{"compound": "layer of atomically adsorbed F on the Ti5Si3(0001) face terminated by both Si and Ti", "system": "θ_F = 4.2 atoms/nm²", "method": "BEEF-vdW on rescaled rev-vdW-DF2 geometries", "remark": "the same calculation in rev-vdW-DF2 missed its lab check on pure metals", "mean adsorption energy per F atom (F taken from gaseous HF minus ½ H2, negative if exothermic) [eV]": -2.04}